Calculated properties

formula; case; functional; aluminum-27 nuclear quadrupole coupling eQV_zz/h [MHz]; integrated spin magnetization in the atom's Voronoi volume [electrons]
wurtzite AlN; B–Si complex (B_Al–Si_Al), charge 0, spin 1/2, about C1 symmetry, nucleus: Al with 4 N at 1.89 to 1.94 Å, 3.09 Å from the atom with the most spin; PBEsol on HSE06 geometries; -2.27; 0.018